Formula, Symmetry, System, Functional, Remark, Change of the net moment by a vacancy [μB]
β-ZnP2, P21/c, neutral Zn vacancy, DFT-r2SCAN, -, 0.00
Ca2Pt2Al, "Fdd2, #43", V_Ca⁰, DFT-r2SCAN, -, 0.00
BeAl2SiN4, "I-42m, #121", V_Si⁰, DFT-r2SCAN, -, 0.00
Cu2HgGeTe2S2, "C2, #5", V_Cu⁰, r2SCAN+rVV10, -, 0.00
BaSrNiWO6, "F-43m, #216", V_Ni⁰, r2SCAN+U, -, 0.00
Li3YN2, "Ia-3, #206", V_N⁰, DFT-r2SCAN, -, 1
Cs2Pb2Te3, "C2/c, #15", V_Te⁰, r2SCAN+rVV10, -, 0.00
Cu2WSe4, I-42m, neutral W vacancy, r2SCAN+rVV10, -, 0.00
SiAsN3, "P21, #4", V_Si⁰, r2SCAN+rVV10, -, 0.00
Ca2SnS4, Cmmm, neutral S vacancy, DFT-r2SCAN, -, 0.00
CdIn2Se4, "I-42m, #121", V_In⁰, r2SCAN+rVV10, -, 1
Ca2BiO2(PO4), "Cmc21, #36", V_O⁰, DFT-r2SCAN, -, 0.00
Cu2HgSiSeS3, "Cm, #8", V_Cu⁰, DFT-r2SCAN, -, 0.00
La2PtCu3, Fmmm, neutral Cu vacancy, DFT-r2SCAN, -, 0.00
CaPt, "Cmcm, #63", V_Ca⁰, DFT-r2SCAN, -, 0.00
Zn2Ge2SbP3, C2, neutral Zn vacancy, r2SCAN+rVV10, -, 0.69
Ga2Zr5N3, "R-3m, #166", V_N⁰, DFT-r2SCAN, -, 0.00
La3Ni2Si2N3, I4/mmm, neutral N vacancy, DFT-PBEsol, -, 1
Sr2AlSbO6, Fm-3m, neutral O vacancy, DFT-r2SCAN, -, 0.00
Pb6(BAs4O16)(AsO4), "P-4, #81", V_O⁰, DFT-r2SCAN, -, 0.00
TmBiTe3, P21/m, neutral Te vacancy, r2SCAN+D4, 4f moments left out, 0.00
CaSc2O4, Pnma, neutral Sc vacancy, DFT-r2SCAN, -, 1
double perovskite NaLa2IrO6, -, V_O⁰, DFT-r2SCAN, -, 0.00
AlTi7N8, "Fm-3m, #225", V_N⁰, DFT-r2SCAN, -, 0.00
ZrNiHg, Cmcm, neutral Ni vacancy, DFT-r2SCAN, -, 0.00
CuHg2AlTe4, "Pmn21, #31", V_Al⁰, r2SCAN+rVV10, -, 0.00
BaSn3O4, "P-62c, #190", V_Sn⁰, DFT-r2SCAN, -, 0.00
Ti2Mn4Al3, "P-3m1, #164", V_Ti⁰, DFT-r2SCAN, -, 3.73
CaHgO2, R-3m, neutral O vacancy, DFT-r2SCAN, -, 0.00
HgGeSb2, "I-42d, #122", V_Hg⁰, r2SCAN+rVV10, -, 0.00
Ag2PbS3, "Cmc21, #36", V_Ag⁰, DFT-r2SCAN, -, 0.00
RbBiZnTe3, Cmcm, neutral Te vacancy, r2SCAN+rVV10, -, 0.19